Computed values

1. interstitial O close to the interfaces between SiO<sub>2</sub> and both polar basal faces of 4H-SiC (model 3), 1.0 Å from interface 1 on the amorphous SiO<sub>2</sub> side, Si face (0001) of 4H-SiC, q = 0: 2 Si bonds, q = -2: 2 Si bonds: HSE06 (remark: one site in one model; a metastable level; its rebonding leaves an atom further out short of a bond; the defect moves or rebonds away from this site; this method missed its lab check) ε(-1/-2) − E<sub>VBM</sub>, 4H-SiC 2.99 eV, E<sub>C</sub> − E(-1/-2) for 4H-SiC 0.14 eV, ε(-1/-2) − E<sub>VBM</sub>, a-SiO<sub>2</sub> 5.55 eV, separation between the amorphous SiO<sub>2</sub> conduction-band edge and the -1/-2 trap level, E<sub>C</sub> − E<sub>t</sub> 1.92 eV